Simulation summary

DFT-r2SCAN run on TaGeAs in P4/nmm, No. 129 finished: interband contribution to ε2 at 3 eV = 21, interband contribution to ε2 at 5 eV = 20
r²SCAN+rVV10 run on PdPtTe3 in R-3m finished: interband contribution to ε2 at 3 eV = 9.1, interband contribution to ε2 at 5 eV = 6.3